Computed values

We ran an independent-particle absorption spectrum (r2SCAN, shifted to PBE0's gap) on O4 Sn1 Zr1 (Cmmm, no. 65) (gap: own, wavelength: 589, thickness: 500) and found that its calculated height of the onset of absorption above the band gap is 0.71 eV, its refractive index at 589 nm is 1.97 and its birefringence at 589 nm is 0.114. We ran r2SCAN+rVV10 on monoclinic ZnMoO₄ and found that its bulk modulus is 158 GPa. We ran r2SCAN+rVV10 on As4 Cd1 Ga4 S1 (R3m, no. 160) and found that its density is 5.23 g/cm³, its energy above competing phases is 7 meV/atom and its cohesive energy is 3.38 eV/atom. When In1 Rb1 Te2 (I4/mcm, no. 140) is calculated with G0W0 with spin-orbit coupling, the calculated band gap is 2.10 eV. When Pd3 S4 (Fd3̄m, no. 227) is calculated with r2SCAN, the density is 5.87 g/cm³, the energy above competing phases is 89 meV/atom, the cohesive energy is 3.77 eV/atom and the states at Fermi level is 0.28 per eV per atom. When the (112̄3) surface of N1 O1 Ti3 (R3c, no. 161) is calculated with r2SCAN, the surface energy is 1.96 J/m2. We ran r2SCAN on Cd2 Hg1 S3 (Cc, no. 9) and found that its density is 5.64 g/cm³, its energy above competing phases is 15 meV/atom and its cohesive energy is 2.52 eV/atom. We ran DD-RSH-CAM with spin-orbit coupling on Al3 N5 Sr3 (P1̄, no. 2) and found that its calculated band gap is 3.93 eV. We ran r2SCAN+rVV10 on Y6C2N (C2/m) and found that its volume is 22.1 Å³/atom. When the (010) surface of Ag1 P1 Pt1 S2 (Cmc2₁, no. 36) is calculated with r2SCAN+rVV10, the ionization potential is 4.22 eV. We ran r2SCAN on the (201) surface of Ba1 Ga1 Pd1 (P2₁3, no. 198) and found that its work function is 2.84 eV. When Nd2Mg (Cmcm) is calculated with r2SCAN+rVV10, the density is 5.53 g/cm³, the energy above competing phases is 3 meV/atom and the states at Fermi level is 0.98 per eV per atom. When Ba1 Ca1 Mg1 P2 (P3m1, no. 156) is calculated with r2SCAN, the density is 3.11 g/cm³, the energy above competing phases is 58 meV/atom and the cohesive energy is 3.73 eV/atom. We ran r2SCAN+rVV10 on P4 Se5 (P2₁, no. 4) and found that its density is 3.58 g/cm³, its energy above competing phases is 47 meV/atom and its cohesive energy is 3.10 eV/atom. We ran r2SCAN on KNa2 (P63/mmc) and found that its density is 0.95 g/cm³, its energy above competing phases is -3 meV/atom, its cohesive energy is 1.00 eV/atom and its states at Fermi level is 0.56 per eV per atom. We ran HSE06 on Ge1 O4 Sr2 (P2₁/c, no. 14) (remark: without LO-TO splitting) and found that its highest zone-center phonon is 809 cm-1. When Co3 O6 Pd1 (P2/m, no. 10) is calculated with r2SCAN, the calculated band gap is 0.61 eV. When Mg3VO4 (I4/mmm) is calculated with r2SCAN+U with the gap of HSE06, with independent particles, the film's extinction coefficient k at 248 nm is 0.34 and the film's refractive index n at 248 nm is 2.25. We ran Eliashberg theory (on r2SCAN's linear response, with PBEsol's spin-orbit correction) on B1 Hf2 N1 (Cmcm, no. 63) and found that its product of λ and the phonons' mean square energy in r2SCAN, with any correction for spin-orbit coupling is 661 meV² and its logarithmic mean energy of the phonons that couple in r2SCAN, with any correction for spin-orbit coupling is 24.4 meV. When O4 Y2 (C2/m, no. 12) is calculated with r2SCANh (remark: without LO-TO splitting), the highest zone-center phonon is 946 cm-1. When Sr3Cu2O5 (Immm) is calculated with r2SCAN+U, the largest atomic moment is 0.54 μB, the magnetisation is 0.00 T and the lead of parallel spins over the best other order is -143 meV per magnetic atom. We ran r2SCAN on the (104) surface of Er1 Mn2 Si2 (I4/mmm, no. 139) and found that its surface energy is 1.76 J/m2. We ran r2SCAN on orthorhombic Sr2Si (Pnma) and found that its lattice thermal conductivity in its best direction at 300 K by the Boltzmann equation in r2SCAN is 1.65 W/(m K) and its rise in the lattice thermal conductivity in r2SCAN at 300 K with one isotope of each element is 0.5 %. We ran r2SCANh on Cu1 In3 Sb2 Te2 (P4̄m2, no. 115) and found that its formation energy is -0.35 eV/atom. We ran r2SCAN on the (0001) surface of Al1 Ni3 O6 (R3, no. 146) and found that its surface energy is 1.28 J/m2. We ran HSE06 on Hf1 N2 Zn1 (P3m1, no. 156) and found that its lattice thermal conductivity along a at 300 K by the Boltzmann equation in HSE06 is 10.59 W/(m K), its lattice thermal conductivity along b at 300 K by the Boltzmann equation in HSE06 is 10.59 W/(m K), its lattice thermal conductivity along c at 300 K by the Boltzmann equation in HSE06 is 9.11 W/(m K), its free path beyond which half of the heat is carried at 300 K by the Boltzmann equation in HSE06 is 40.5 nm, its mean lattice thermal conductivity with one isotope of each element at 300 K by the Boltzmann equation in HSE06 is 10.24 W/(m K) and its share of the heat-carrying phonons' scattering that is by four-phonon collisions at 300 K by the Boltzmann equation in HSE06 is 8.1 %. We ran r2SCAN on the (101̄2) surface of As3 Ge3 Ti10 (P6̄2m, no. 189) and found that its work function is 4.12 eV. We ran r2SCAN on B1 Br2 K1 O3 Zn2 (R32, no. 155) and found that its formation energy is -1.93 eV/atom. We ran r2SCAN, from the optical spectrum on Ir2 Nb1 Ti3 (Cmmm, no. 65) and found that its plasma energy of the free electrons is 4.30 eV. We ran r2SCAN on Al4 O7 Ra1 (Pnma, no. 62) and found that its magnetic moment is 0.00 μB/atom. We ran r2SCAN on the (130) surface of Al1 N2 Zr4 (Cmcm, no. 63) and found that its surface energy is 1.70 J/m2. We ran a fit to the RPA's screening (on r2SCAN's bands) on RbLaSi(CN2)4 (I-4) and found that its inverse range of the screening is 1.28 Å⁻¹.